Computed values

Within DFT-r2SCAN, Na6PdCl8 in Fm-3m is found to have a mean field temperature of 11 K, a Curie Weiss temperature of -32 K, a magnon bandwidth of 5.4 meV and a fastest magnon speed of 4.6 km/s. Within DFT-r2SCAN, BaNiCuAs2 in I-4m2 is found to have a mean interband ε2 from 800 to 2500 nm of 21. SrAu6InSb2 in Cmcm was studied in DFT-r2SCAN, where its mean Bader charge (Sr) equals 1.49 e, its mean Bader charge (Au) equals -0.47 e, its mean Bader charge (In) equals 0.81 e and its mean Bader charge (Sb) equals 0.26 e. Within DFT-r2SCAN, KCO2N3 in P21/c is found to have an electron mass (at 19° from the normal to the ab plane) of 3.5 m_e, an electron mass (at 19° from a) of 7.4 m_e and an electron mass (along b) of 20 m_e.